Simulation summary

Crystal, Symmetry, measured, Theory, Remark, ΔEf [eV per atom]
cubic Mg3 S4 Zn1, P-43m, -, HSE06, -, -1.4
trigonal Be2 S3 Se1 Zn2, P3m1, -, LDA, -, -0.9
trigonal Al2 Cu1 Ru3, P3m1, -, HSE06, -, -0.1
hexagonal K1 Se2 Ta1, P63/mmc, -, SG4, -, -0.9
rhombohedral Cu2 Pd1 Y4 Zn1, R-3m, -, MACE-MPA-0 (machine-learned potential), -, -0.4
HfMnIrSn, F-43m, -, r²SCAN, -, -0.4
InAl7N2Sb6, Pmm2, -, GGA-PBEsol, -, 0.0
tetragonal Li4 S4 Zr1, I-42m, -, GGA-PBEsol, -, -1.3
orthorhombic Cr1 Cu1 In2 S4, Amm2, -, MACE-MPA-0 (machine-learned potential), -, -0.4
trigonal S2 Se4 Sn3 Te2 Ti1, P3m1, -, SOGGA, doubtful: it includes the strain energy of another functional's geometry, -0.3
75R-silicon carbide, -, SiC (phase not stated): formation enthalpy = -66.98 kJ/mol (298 K), r²SCAN, -, -0.4
triclinic S1 Se3 Sn2, P-1, -, vdW-DF2, doubtful: it includes the strain energy of another functional's geometry, -0.2